Calculated properties

Calculations on orthorhombic HoSeF (space group Pnma) with r2SCAN yield a mean electron effective mass of 0.73 electron masses.